Computed values

hcp Ni [P63/mmc], (0001) surface, 4.0 Å film
functional: r²SCAN
remark: doubtful: it includes the strain energy of another functional's geometry
surface energy: 1.98 J/m²
experiment: Ni (Fm-3m): mean surface energy = 1.86 J/m²

PdPtSi2 [Pmn21, No. 31], (010) surface, 11.1 Å slab
functional: PBE
remark: doubtful: it includes the strain energy of another functional's geometry
surface energy: 1.47 J/m²